DFT results

## antimonselite (Sb<sub>2</sub>Se<sub>3</sub>), vanadium-on-antimony substitution, Wyckoff 4c, CN = 5 (Se), d<sub>avg</sub> = 2.84 Å
r²SCAN+rVV10 results
unpaired electron count at charge +2: 0.0
unpaired electron count at charge +1: 1
unpaired electron count at charge 0: 2
unpaired electron count at charge -1: 3
μ_V in the PAW sphere at defect charge state q = +1: 1.37 μ_B
μ_V in the PAW sphere at defect charge state q = 0: 1.96 μ_B

## α-TeO<sub>2</sub> (space group No. 92), manganese-on-tellurium substitution (Mn<sub>Te</sub>)
r2SCAN results
unpaired electron count at charge +3: 0.0
unpaired electron count at charge +2: 1
unpaired electron count at charge 0: 3
unpaired electron count at charge -1: 4
unpaired electron count at charge -2: 5
μ_Mn in the PAW sphere at defect charge state q = +2: 0.97 μ_B

## cubic Sc2O3 (space group Ia-3), Pd on Sc's site, on the 8a site with 6 O neighbours at a mean 2.12 Å
r2SCAN results
remark: the spin is unsure
unpaired electron count at charge +1: 0.0
unpaired electron count at charge 0: 1
unpaired electron count at charge -1: 2
unpaired electron count at charge -2: 1
unpaired electron count at charge -3: 0.0
μ_Pd in the PAW sphere at defect charge state q = 0: 0.62 μ_B

## cubic Al<sub>8</sub>SbAs<sub>7</sub> (space group No. 216), palladium-on-aluminum substitution (Pd<sub>Al</sub>), ordered alloy, 16e site, 3 As + 1 Sb neighbours at a mean 2.49 Å
r2SCAN results
remark: the spin is unsure; a lower state may be missing
unpaired electron count at charge 0: 1
μ_Pd in the PAW sphere at defect charge state q = 0: 0.27 μ_B

## cubic Mg<sub>3</sub>CdTe<sub>4</sub> (space group No. 215), gallium-on-cadmium substitution (Ga<sub>Cd</sub>), ordered alloy
r²SCAN+rVV10 results
unpaired electron count at charge +1: 0.0
unpaired electron count at charge 0: 1
unpaired electron count at charge -1: 0.0

## HfZrO<sub>4</sub> (space group No. 2), rhenium-on-zirconium substitution (Re<sub>Zr</sub>), ordered alloy
r2SCAN results
remark: the spin is unsure
unpaired electron count at charge +3: 0.0
unpaired electron count at charge +2: 1
unpaired electron count at charge +1: 2
unpaired electron count at charge 0: 3
unpaired electron count at charge -1: 2
unpaired electron count at charge -2: 1

## tetragonal PbTiO$_3$ (space group No. 99), cerium substituting for lead
r2SCAN results
remark: the spin is unsure
unpaired electron count at charge +2: 0.0
unpaired electron count at charge +1: 1
μ_Ce in the PAW sphere at defect charge state q = +1: 0.90 μ_B

## monoclinic Al<sub>7</sub>BN<sub>8</sub> (space group No. 8), cadmium-on-aluminum substitution (Cd<sub>Al</sub>), atomically ordered alloy, substitution at the 4b Wyckoff site, 4 neighbouring N atoms, average site–N distance 1.90 Å
r2SCAN results
unpaired electron count at charge +3: 0.0
unpaired electron count at charge +2: 1
unpaired electron count at charge +1: 0.0
unpaired electron count at charge 0: 1
unpaired electron count at charge -1: 0.0

## zircon-type ZrSiO<sub>4</sub>, sodium-on-silicon substitution (Na<sub>Si</sub>)
r2SCAN results
unpaired electron count at charge +3: 0.0
unpaired electron count at charge +2: 1
unpaired electron count at charge +1: 0.0
unpaired electron count at charge 0: 1
unpaired electron count at charge -1: 0.0
unpaired electron count at charge -2: 1

## triclinic Ge<sub>4</sub>Se<sub>3</sub>S (space group No. 2), ruthenium-on-germanium substitution (Ru<sub>Ge</sub>), at the 2i position of the ordered alloy, a site surrounded by 1 S and 2 Se atoms at 2.53 Å on average
r²SCAN+rVV10 results
remark: the spin is unsure
unpaired electron count at charge 0: 0.0
unpaired electron count at charge -1: 1
μ_Ru in the PAW sphere at defect charge state q = -1: 0.40 μ_B

## 2H-MoTe2 (space group P63/mmc), Ga on Mo's site
r²SCAN+rVV10 results
remark: the spin is unsure
unpaired electron count at charge -2: 1
μ_Ga in the PAW sphere at defect charge state q = -2: 0.00 μ_B

## tetragonal Zn<sub>2</sub>SnO<sub>4</sub> (space group No. 91), sodium-on-zinc substitution (Na<sub>Zn</sub>), substitutional site 4a, coordination number 6 with O ligands, mean bond length at the site 2.12 Å
r2SCAN results
unpaired electron count at charge 0: 1
unpaired electron count at charge -1: 0.0

## MgZnSe2 (space group P-4m2), Au on Mg's site, an ordered alloy
r²SCAN+rVV10 results
unpaired electron count at charge 0: 1
unpaired electron count at charge -1: 0.0

## cubic BP, manganese-on-boron substitution (Mn<sub>B</sub>)
r2SCAN results
unpaired electron count at charge 0: 0.0
unpaired electron count at charge -1: 1
μ_Mn in the PAW sphere at defect charge state q = -1: 0.68 μ_B

## monoclinic B<sub>4</sub>C (space group No. 8), silver interstitial (Ag<sub>i</sub>)
r2SCAN results
remark: the spin is unsure; a lower state may be missing; the guest may have taken a host atom's site
unpaired electron count at charge -2: 1
unpaired electron count at charge -3: 0.0
μ_Ag in the PAW sphere at defect charge state q = -2: 0.16 μ_B

## 1T-HfS<sub>2</sub> (space group No. 164), rhodium-on-hafnium substitution (Rh<sub>Hf</sub>)
r²SCAN+rVV10 results
remark: the spin is unsure
unpaired electron count at charge 0: 1
unpaired electron count at charge -1: 0.0